Calculated properties

Calculations on GeSiC2 (space group No. 187) (+0.5% uniaxial strain along [0001]) with PBE+D3(BJ) yield a lowest zone-center optical phonon frequency (negative if imaginary) of 48.08 cm⁻¹, a mean high-frequency relative permittivity of 9.092 and a direction-averaged n(0) of 3.015.
With DFT-PBEsol, we obtain for tetragonal KNbO3 a lowest zone-center optical phonon frequency (negative if imaginary) of -113.4 cm⁻¹, a mean high-frequency relative permittivity of 5.806, a direction-averaged n(0) of 2.409 and a refractive index difference ne − no of -0.217. Experiment gives KNbO3 (Amm2) an electronic permittivity of 4.69, a refractive index of 2.33 (at 633 nm) and a size of the birefringence of 0.1478 (single crystal).